Task: estimate the r²SCAN+rVV10 result for a free-standing HfO2 slab (parent phase: monoclinic P21/c, orientation: (011), cation layers: 8) (H2O coverage of 4 per 37 Å² on each side) (remark: not checked against measurements).
Answer: cation layer 1–2 spacing change vs. bulk (layer 1 at surface, avg. of both sides) 2.9 %, cation layer 2–3 spacing change vs. bulk (layer 1 at surface, avg. of both sides) -0.9 %, cation layer 3–4 spacing change vs. bulk (layer 1 at surface, avg. of both sides) 1.8 % and cation layer 4–5 spacing change vs. bulk (layer 1 at surface, avg. of both sides) -0.3 %

Q: What does r²SCAN+rVV10 give for an unsupported (101) slab of rutile TiO2 (space group P42/mnm) containing 4 cation layers (clean slab) (remark: this method missed its lab check)?
A: The cation layer 1–2 spacing change vs. bulk (layer 1 at surface, avg. of both sides) is -5.7 % and the cation layer 2–3 spacing change vs. bulk (layer 1 at surface, avg. of both sides) is 4.6 %.